Simulation summary

N on O's site in a stack of orthorhombic Hf0.5Zr0.5O2 between TiN(111) electrodes, 1.4 Å from the electrode's outer plane at interface 2, at a site bonded to 2 Hf + 3 Ti, 6.3×10¹³ per cm²
functional: LAK
remark: one site in one model
electron transfer to the electrode from the defect (QTAIM/Bader), number of electrons: -0.24
net Bader charge of the N atom: -1.90 e

O interstitial in a TiN(111)-electroded amorphous HfO2 stack with 5.2 extra O atoms per nm² of area, 1.3 Å from the outermost electrode layer at interface 2, areal density 8.6×10¹³ cm⁻²
functional: r2SCAN
remark: one site in one model; the defect moves or rebonds away from this site
electron transfer to the electrode from the defect (QTAIM/Bader), number of electrons: 0.05
nearest-neighbor distance of the O atom, to Hf: 2.06 Å
net Bader charge of the O atom: -1.41 e